Computed values

KAgPdBr4 (space group Pmmm, no. 47) was studied in PW91+SOC, where its calculated band gap equals 0.78 eV.
Within WC, ZrZn3 (space group Pm-3m) is found to have a bulk modulus of 111 GPa.